First-principles data

Q: What does DFT (r2SCAN) give for TaRh2 in C2/m?
A: The Drude plasma energy ħΩ_p is 3.99 eV, the Fermi velocity vF (rms) is 3.79 ×10⁵ m/s, the product of electrical resistivity ρ and carrier mean free path λ is 12.9 ×10⁻¹⁶ Ω m², the smallest principal plasma frequency is 3.27 eV, the maximum plasma frequency is 4.54 eV and the ρλ product along the best axis is 10.2 ×10⁻¹⁶ Ω m².